Simulation summary

When perovskite-structured BaZrO3 (R-3c phase, (111) film, biaxial strain of +2%, a ≤ b ≤ c in pseudocubic notation) is calculated with DFT-LDA (remark: the same calculation in r2SCAN+rVV10 missed its lab check; r2SCAN+rVV10 missed a lab check of how strain shifts anatase's soft mode), the soft-mode fraction of the ionic dielectric constant along b is 0.37 and the soft-mode share of the c-axis lattice permittivity is 0.37.